{"formula": "deprotonation of [W(OH)₂(H₂O)₄]²⁺ in water to give [W(OH)₃(H₂O)₃]⁺ and H⁺", "xc": "r²SCAN-D4/SMD//B3LYP-D4 with 12 explicit outer waters", "remark": "the same calculation in ωB97M-V/SMD missed its lab check; the method's mean absolute error on like measurements is 2.6 log units", "pKa at 25 °C": 1.7}
{"formula": "gaseous In(NCO)3", "case": "name: tris(isocyanato)indium", "xc": "ωB97M-V//ωB97X-D3(BJ)", "change in the cation's energy on relaxing from the neutral's geometry [eV]": -0.80, "change in the anion's energy on relaxing from the neutral's geometry [eV]": -1.87}
{"formula": "thermal ALD of NiAl on Al/Ni-terminated NiAl(110) from Ni(acac)2, then Al(N(CH3)2)3, then H2", "case": "doses: 10 Pa for 2 s then 100 Pa for 10 s then 100 Pa for 10 s, with 5 s purges, acac: acetylacetonate", "xc": "a mean-field microkinetic model on optB88-vdW//rev-vdW-DF2 (worse than guessing on published processes)", "remark": "this model missed its lab check; the model has no sink for the precursor's carbon, so any that stays limits growth; saturation is unsure, as dense layers rebuild the surface; no growth of NiAl, with solid Al2O3 favoured; that may be false, as this functional puts deposition too far uphill", "net Al growth per cycle (100 °C) [atoms/nm²]": 0.00, "net Ni growth per cycle (100 °C) [atoms/nm²]": 0.00, "net Al growth per cycle (200 °C) [atoms/nm²]": 0.00, "net Ni growth per cycle (200 °C) [atoms/nm²]": 0.00}
{"formula": "α-PbO₂ phase of TiO₂ with 2 V substituting for Ti and 2 N for O per 8-formula-unit cell", "case": "most stable of the configurations tested, unstressed", "xc": "HSE06 on r²SCAN+rVV10 geometries", "remark": "the same calculation in r2SCAN+rVV10 missed its lab check; these methods wrongly put other TiO2 phases below rutile; the α-PbO2-type cell's phonons weren't tested", "energy relative to the rutile phase [meV per formula unit]": 24.7}
{"formula": "alpha-germanium telluride", "sg": "R3m", "case": "niobium-for-germanium substitution", "xc": "r²SCAN+rVV10", "distance from the Nb atom to its nearest neighbour, Te (charge +2) [Å]": 2.84, "displacement of the Nb atom from the lattice site (charge +2) [Å]": 0.37, "distance from the Nb atom to its nearest neighbour, Te (charge +1) [Å]": 2.86, "displacement of the Nb atom from the lattice site (charge +1) [Å]": 0.30, "distance from the Nb atom to its nearest neighbour, Te (charge 0) [Å]": 2.86, "displacement of the Nb atom from the lattice site (charge 0) [Å]": 0.21}
{"formula": "amorphous indium gallium zinc oxide (In:Ga:Zn = 5:1:3 in atomic ratio) with interstitial hydrogen", "case": "simulation cell of 168 atoms, sample ID 2", "xc": "DFT-r2SCAN", "remark": "a learned potential made the glass; the activation energy is too high, to judge by measurements", "long-range migration barrier from the deepest site (charge +1) [eV]": 1.74}
{"formula": "aqueous oxidation of the Si-B bond of Si(OH)3-BH3⁻ (a cluster model of boron-doped silicon) by H2O2", "case": "3 additional explicit water molecules, 1 M etchant, single-step oxidation", "xc": "ωB97M-V/SMD//B3LYP-D4", "remark": "this method missed its lab check; probably too high, as this functional overestimates saddles with a long O-O bond", "Gibbs energy of the transition state relative to the separated reactants (Si-O forms, B-O forms, Si-B breaks, O-O breaks and H transfer, 25 °C) [kJ/mol]": 143.2}
{"formula": "Al-doped, O-deficient tetragonal Hf₀.₅Zr₀.₅O₂ (P42/nmc) with Al on 6.25% of cation sites and compensating vacancies on 1.56% of O sites", "case": "in-plane cell vectors of the polar phase's (001) plane scaled by -2% biaxial strain, own orientation of lowest energy, one special quasi-random Hf₁₅Zr₁₅Al₂O₆₃ cell", "xc": "r²SCAN+rVV10", "density [g/cm³]": 8.238, "effective polar phonon frequency [cm-1]": 225}
{"formula": "L12 YIn₃", "case": "J ∥ [001] on (110), single crystal, Fuchs-Sondheimer-type diffuse surfaces with p = 0", "xc": "r²SCAN + a Boltzmann size-effect model", "remark": "not checked against measurements; its bulk resistivity comes from a calculation that missed its lab check", "thin-film resistivity at 295 K (5 nm thick) [μΩ cm]": 25.7, "thin-film resistivity at 295 K (10 nm thick) [μΩ cm]": 19.6, "thin-film resistivity at 295 K (20 nm thick) [μΩ cm]": 16.4}
{"formula": "an isolated pair of neutral As and Br atoms", "case": "lowest electronic state found, spin-unrestricted", "xc": "scalar-relativistic r²SCAN", "expectation value of S² (1.2 Å apart)": 2.01, "expectation value of S² (1.3 Å apart)": 2.01, "expectation value of S² (1.4 Å apart)": 2.01, "expectation value of S² (1.5 Å apart)": 2.01, "expectation value of S² (1.6 Å apart)": 2.01, "expectation value of S² (1.8 Å apart)": 2.01}
{"formula": "amorphous indium-zinc oxide (1:1 In:Zn)", "case": "O atom (bonded to 3 In and 1 Zn; 3.92 Å from the defect) at an O vacancy holding two H (charge +2; as one H on metal and a hydroxyl; the missing O was bonded to 4 In; nearest metals In at 2.0 Å, In at 2.1 Å, In at 2.4 Å, In at 2.6 Å and In at 3.5 Å)", "xc": "DFT-r2SCAN", "remark": "such values missed their lab check; a learned potential made the glass", "quadrupole coupling C_Q of ¹⁷O [MHz]": -1.79, "field-gradient asymmetry η": 0.58}
{"formula": "Si-Si bond cleavage in Si(OH)₃-SiH₃ (a cluster model of silicon) by HF in aqueous solution", "case": "4 additional explicit water molecules, 1 M etchant, associative mechanism", "xc": "ωB97M-V/SMD//B3LYP-D4", "remark": "this method missed its lab check", "electronic energy of the product complex relative to the separated reactants [kJ/mol]": -172.8}
{"formula": "reaction step from RuF₅* and SiH₃* to RuF₄* and SiH₃F* on the Ru(0001) facet", "xc": "r²SCAN+rVV10//rev-vdW-DF2", "remark": "the same calculation in rev-vdW-DF2 missed its lab check; a lower path, on which other bonds change too, may exist; a reactant or product has no intact minimum; further bonds break past the saddle", "activation barrier from the separately adsorbed reactants [eV]": 1.02}
{"formula": "one rhodium atom on an unsupported 1H-MoS₂ monolayer with a pair of sulfur vacancies stacked directly above one another in the two faces", "case": "at the relaxed adatom position", "xc": "r²SCAN+rVV10", "remark": "this method missed its lab check", "distance from the sheet's mid-plane [Å]": 1.92}
{"formula": "gaseous Zn(GeH3)Cl", "case": "name: chloro(germyl)zinc", "xc": "ωB97M-V//ωB97X-D3(BJ)", "root-mean-square radius of the extra electron's orbital in the relaxed anion [Å]": 2.4}
{"formula": "Te-substituted Pca2₁ HfO₂, 6.25% of cation sites", "case": "zero stress, single Hf₃₀Te₂O₆₄ SQS, single domain, axis 1 ∥ long axis, axis 3 ∥ P (fluorite reference)", "xc": "DFT (LDA)", "remark": "not checked against measurements", "piezoelectric constant d33 [pm/V]": -1.8, "piezoelectric constant d31 [pm/V]": -2.1, "piezoelectric constant d32 [pm/V]": -1.6, "piezoelectric constant d15 [pm/V]": -2.1, "piezoelectric constant d24 [pm/V]": 6.7, "piezoelectric constant d33,f of a clamped film (along c) [pm/V]": -3.06}
{"formula": "hydroxylated m-ZrO₂(1̄11) slab carrying 4.5 bridging OH per nm²", "case": "reaction [C4H9S]* + Ru(tmm)(CO)3 → [C4H9S]Ru(tmm)(CO)2* + CO (Ru(tmm)(CO)3 = tricarbonyl(trimethylenemethane)ruthenium) at a full inhibitor layer of butanethiol (bound by BuSH + OH* → C4H9S* + H2O; 3.0 per nm²), less one molecule per cell,, supercell area of 1.33 nm²", "xc": "optB88-vdW//r²SCAN+rVV10", "remark": "not checked against measurements", "reaction energy (from the separated reactants to the adsorbed products) [eV]": -0.32, "reaction energy (from the separated reactants to the separated products) [eV]": -0.15}
{"formula": "AuAl2", "sg": "Fm-3m", "case": "N migration by the interstitial mechanism, under 1 bar of N2, as if the solution stayed dilute and no compound formed", "xc": "PBEsol + harmonic transition-state theory on rescaled r²SCAN geometries and vibrations", "remark": "not checked against measurements", "log10 of the permeability in atoms/(m s) (100 °C)": -3.9, "log10 of the permeability in atoms/(m s) (400 °C)": 6.0, "log10 of the permeability in atoms/(m s) (800 °C)": 10.7}
{"formula": "an isolated pair of neutral He and N atoms", "case": "lowest electronic state found, relative to the separate atoms", "xc": "scalar-relativistic r²SCAN", "remark": "not checked against measurements", "interaction energy (2 Å apart) [eV]": 0.276, "interaction energy (2.2 Å apart) [eV]": 0.132, "interaction energy (2.4 Å apart) [eV]": 0.063, "interaction energy (2.6 Å apart) [eV]": 0.030}
{"formula": "gallium phosphide", "sg": "F4̄3m", "case": "Frank partial at the edge of a vacancy-type faulted loop, Burgers vector 1/3⟨111⟩, line along ⟨110⟩, fault plane (111), core structure: 5/7 ring, with every atom fourfold, dipole array with cores 16 Å apart", "xc": "DFT-r2SCAN", "remark": "not checked against measurements", "prelogarithmic elastic factor [eV/Å]": 0.384, "excess volume per unit length (mean of the Ga and P cores) [Å³/Å]": 1.5}
{"formula": "gaseous GeCl3(OMe)", "case": "name: trichloro(methoxy)germane", "xc": "B2GP-PLYP-D3(BJ)//ωB97X-D3(BJ)", "remark": "not checked against measurements", "vertical ionization energy [eV]": 11.25, "adiabatic ionization energy [eV]": 10.39, "vertical electron affinity [eV]": 0.10, "adiabatic electron affinity [eV]": 1.54, "anion vertical detachment energy [eV]": 3.25}
{"formula": "scission of surface-bound Ni(PF₃)₄ into surface-bound Ni(PF₃)₃ and PF₃ on the Ni/Si termination of NiSi(111)", "xc": "r²SCAN+rVV10//rev-vdW-DF2", "remark": "this method puts whole depositions too far uphill", "reaction energy (each species adsorbed separately) [eV]": -1.38}
{"formula": "clean Si(001)-(2×1) capped with a single atomic layer of Ge", "case": "reaction S (adatom) + Ge (top layer) → S (top layer) + Ge (adatom) (an adatom's exchange into the top layer), surface supercell of 2.36 nm²", "xc": "transition-state theory on rev-vdW-DF2//r²SCAN+rVV10", "remark": "not checked against measurements; a spin crossing wasn't calculated; its electronic state is in doubt", "log10 of the rate constant of crossing the barrier in s⁻¹ (400 °C)": 7.8, "log10 of the rate constant of crossing the barrier in s⁻¹ (600 °C)": 9.0, "log10 of the rate constant of crossing the barrier in s⁻¹ (800 °C)": 9.8, "log10 of the rate constant of crossing the barrier in s⁻¹ (1000 °C)": 10.4}
{"formula": "pseudomorphic Si₀.₂₅Ge₀.₇₅(001)-2×1 on the Si lattice (−3.0% strain), with co-adsorbed H on sites surrounding the reaction site", "case": "reaction SiHCl3(g) → SiHCl2* + Cl* (dissociative adsorption) at the two atoms of one dimer (bare Si and bare Si), surface supercell of 2.36 nm²", "xc": "RPBE//r²SCAN+rVV10", "remark": "r2SCAN+rVV10 missed its lab check on barriers; a barrierless path may exist; one random arrangement of the alloy", "activation barrier (from the adsorbed state) [eV]": 0.16, "transition-state energy (relative to the separated reactants) [eV]": 0.49, "reverse barrier [eV]": 1.97, "overall barrier (largest rise from any state to a later one) [eV]": 0.49}
{"formula": "Si(100)-(2×1) with H-Si-Si-H surface dimers (one H per dimer atom)", "case": "reaction Si-H* + HfCp(OMe)3 → Si-Hf(C5H5)(OMe)2* + MeOH (HfCp(OMe)3 = (cyclopentadienyl)trimethoxohafnium), 1.18 nm² slab cell, gas phase at 10 Pa", "xc": "transition-state theory on optB88-vdW//r²SCAN+rVV10", "remark": "r2SCAN+rVV10 missed its lab check on sticking probabilities; with estimated vibrations", "log10 of the net rate per site in s⁻¹, ignoring competing reactions (150 °C)": -11.0, "log10 of the net rate per site in s⁻¹, ignoring competing reactions (250 °C)": -9.7, "log10 of the net rate per site in s⁻¹, ignoring competing reactions (350 °C)": -8.8, "log10 of the net rate per site in s⁻¹, ignoring competing reactions (450 °C)": -8.1}
{"formula": "Pca21-phase HfO₂ with silicon on 6.25% of its cation sites and charge-uncompensated vacancies on 3.12% of its O sites", "case": "zero stress, single Hf₃₀Si₂O₆₂ SQS, single domain, axis 1 ∥ long axis, axis 3 ∥ P (fluorite reference)", "xc": "DFT-HSE06", "remark": "not checked against measurements", "elastic constant C44 [GPa]": 93, "elastic constant C55 [GPa]": 67, "elastic constant C66 [GPa]": 110}
{"formula": "gaseous (dimethylamino)silane (SiH3(NMe2))", "case": "N atom (bonded to 2 C and Si), isolated molecule", "xc": "r²SCAN on r²SCAN+rVV10 geometries", "Bader charge of N (ground state) [e]": -1.57, "Bader charge of N (with the core hole, counting its charge) [e]": -1.33}
{"formula": "a-In₂O₃", "case": "O atom (neighbours In at 2.10 Å (which has 6 O), In at 2.19 Å (6 O), In at 2.19 Å (6 O)), defect-free quenched configuration #4, spectral broadening 1 eV, measured ZnO peak used as the energy calibration standard", "xc": "r²SCAN with a full core hole", "remark": "such values missed their lab check; a learned potential made the glass", "onset of the O K-edge absorption (where the cross-section reaches 0.25 Mb) [eV]": 531.06, "centroid of the O K-edge absorption (over 528 to 548 eV) [eV]": 538.32, "peak energy of the O K-edge absorption (1st of 5 peaks) [eV]": 532.9, "peak energy of the O K-edge absorption (2nd of 5 peaks) [eV]": 535.1, "peak energy of the O K-edge absorption (3rd of 5 peaks) [eV]": 538.8, "peak energy of the O K-edge absorption (4th of 5 peaks) [eV]": 543.9}
{"formula": "beta-Ni₃Sb", "case": "after r2SCAN structural relaxation", "xc": "DFT-HSE06", "remark": "the lattice has imaginary phonons at 295 K in one or more functionals", "product ρλ of resistivity and mean free path (constant mean free path) [×10⁻¹⁶ Ω m²]": 6.74}
{"formula": "O vacancy near the interface of an amorphous HfO₂ layer on a MoS₂ monolayer", "case": "within a-HfO₂, 3.1 Å beyond interface 1, first shell of 3 Hf", "xc": "HISS", "remark": "one site in one model; one charge is only metastable; a lower structure may be missing; the same calculation in HSE06 missed its lab check", "transition level above valence band of monolayer MoS2 (+2/+1) [eV]": 2.22}
{"formula": "single iridium atom on free-standing graphene with a divacancy whose 4 rim carbons each carry one H", "xc": "r²SCAN+rVV10", "remark": "not checked against measurements; a trap on the path costs more to leave; leaving the opening costs more", "barrier to pass through the sheet from where it lands [eV]": 1.28}
{"formula": "gas-phase reaction SiH3(OMe) → SiH2(OMe) + H", "xc": "a collision-limit estimate on ωB97M-V//PBE0-D3(BJ)", "remark": "not checked against measurements", "log10 of an upper bound on the high-pressure rate constant in s⁻¹ (200 °C)": -25.9, "log10 of an upper bound on the high-pressure rate constant in s⁻¹ (300 °C)": -18.4, "log10 of an upper bound on the high-pressure rate constant in s⁻¹ (400 °C)": -13.1}